DFT results

compound  case  functional  remark  angle of its flight from the normal (as the HfCl4 comes clear) [degrees]  kinetic energy of its lateral motion (as the HfCl4 comes clear) [eV]  kinetic energy of its rotation and vibration (as the HfCl4 comes clear) [eV]  kinetic energy of the slab (as the HfCl4 comes clear) [eV]  largest displacement in the slab (as the HfCl4 comes clear) [Å]
a-HfO$_{2}$ with 6.7 OH per nm², modified by swapping OH for Cl at 6.7 per nm²  recoil ejection of HfCl from the surface, kick along the outward normal to the group HfCl as a whole with ligands that it shared with its neighbours, which has 3 Hf-O, 3 Hf-Cl and 1 Cl-Hf bonds to the surface and whose Hf lies 3.66 Å below the highest atom, 1.19 nm² cell at 0 K, one trajectory after a recoil of 15.38 eV  r²SCAN molecular dynamics  may be off, as the trajectory didn't conserve energy well; a learned potential made the glass  15  0.07  2.00  3.77  4.15